crystal; case; functional; remark; result
hydrogen interstitial (H_i) in amorphous SnO2; structure 2, 156 atoms per cell, EF = EC, μ = ½E(H2); HSE06 (relaxed in HSE06); "a learned potential made the glass; not checked against measurements"; "E_f at the most stable site (q = +1) -1.92 eV; energy of formation at the most favourable site (charge -1, only the hydride included at -1) 0.63 eV"
interstitial H in amorphous Sn-Zn oxide (Sn:Zn = 1:2); 154-atom sample no. 2, Fermi level at the conduction band minimum, against ½H2; HSE06 (relaxed in HSE06); "a learned potential made the glass; not checked against measurements"; "energy of formation at the most favourable site (charge -1, only the hydride included at -1) 0.15 eV; energy of formation at the most favourable site as a hydroxyl group with two neighbouring trapped electrons (charge -1) -0.64 eV"
oxygen vacancy (V_O) in amorphous indium gallium oxide with In:Ga = 1:2; structure 6, 180 atoms per cell, EF = EC, μ = ½E(O2); HISS; "a learned potential made the glass; not checked against measurements"; E_f at the most stable site (q = +2) 3.35 eV
H at an interstitial site in amorphous In-Sn oxide (In:Sn = 5:1 at. ratio); structure 1, 155 atoms per cell, EF = EC, μ = ½E(H2); DFT-HSE06; "a learned potential made the glass; not checked against measurements; includes a lasting rearrangement of the glass"; energy of formation at the most favourable site as a hydroxyl group with two neighbouring trapped electrons (charge -1) 0.63 eV